HSE06 on r2SCAN geometries predicts that glide on (10-10) with slip vector 1/3[-12-10] in gallium nitride (P63mc, No. 186) (slip between atomic layers 1.83 Å apart, 2% in-plane biaxial compression) (remark: not checked against measurements) has a γ_usf with in-plane atomic positions held fixed and relaxation along the plane normal of 2416 mJ/m². transition-state theory on r2SCAN+rVV10 gives the reaction MoO2Cl2 → MoO2Cl* + Cl* at a full inhibitor layer of pyridine (bound by pyridine → C5H4N* + ½ H2; 4.5 per nm²), less one molecule per cell, on bare (100) face of TiN (A = 1.78 nm², P = 10 Pa) (remark: not checked against measurements; from a constrained structure, not a true saddle; the adsorbed precursor is ionized, so this holds only at about one per cell; with estimated vibrations) a log10 of the gross forward rate per site in s⁻¹ at 400 °C, not corrected for the reverse reaction of 4.2.